First-principles data

LiAu2Sn (space group Fm-3m); mBEEF (remark: doubtful); Fermi velocity averaged over the Fermi surface 11.45 10⁵ m/s
Ga4N3P (space group P-43m, No. 215); PET-OMAD-S (machine-learned potential); E_form -0.4 eV atom⁻¹
LaFe2Si2 (space group I4/mmm, No. 139); LAK; cell volume per atom 17 Å3/atom
Mg3In2Se6 (space group R3, No. 146); PBEsol (remark: doubtful); static dielectric constant κ 9
PtInSi (space group F-43m); LDA; DOS near EF (about ±0.2 eV) 0.335 states/eV per atom; Fermi velocity averaged over the Fermi surface 9.396 10⁵ m/s
Zn3CdS4 (space group Amm2, No. 38); SevenNet-l3i5 (machine-learned potential) (remark: without LO-TO splitting); highest optical phonon frequency at Γ 315 cm⁻¹
Al8P7As (space group P3m1, No. 156); r2SCAN; E_form -0.7 eV atom⁻¹
HfTaNbC3 (space group Imm2, No. 44), [100] axis strained uniaxially by -1%; PBEsol; DOS near EF (about ±0.2 eV) 0.297 states/eV per atom; elastic strain energy 1.812 meV/atom; uniaxial stress (tension positive) -5.138 GPa
AlBAsSb (space group Pmm2, No. 25); SCAN; DOS near EF (about ±0.2 eV) 0.037 states/eV per atom
Ag2TeS3 (space group Cc, No. 9); HSE06; calculated Eg 1.7 eV
InAlGa2TeSe3 (space group Cm, No. 8), +0.8% isotropic strain within the (100) plane; r2SCAN+D3(BJ); cell volume per atom 28 Å3/atom
Fr2NaTlF6 (space group Fm-3m, No. 225); mTASK; electron effective mass 1.29 mₑ